1. RuMn4SiB2(310) in I4/mcm: DFT (r2SCAN) work function 4.36 eV